DFT results

tetragonal ordered Sc₀.₅Al₀.₅N in P4/mmm, (110) plane strained biaxially by +1.6%, remaining dimensions unchanged by WC -> hole conductivity effective mass (directional harmonic mean) 0.282 m_0
monoclinic CrMoO₆ in P2₁/m, under biaxial strain of -0.75% in the (001) plane by rev-vdW-DF2 -> hole conductivity effective mass (directional harmonic mean) 1.877 m_0, strain energy 0.617 meV/atom, mean in-plane normal stress in the tension-positive convention -0.944 GPa
orthorhombic BaPbTi₂O₆ in Amm2, +0.8% uniaxial strain parallel to [001] by GGA-PBEsol (remark: doubtful) -> hole conductivity effective mass (directional harmonic mean) 1.257 m_0
A-lanthanum oxide by WC (remark: doubtful) -> hole conductivity effective mass (directional harmonic mean) 1.676 m_0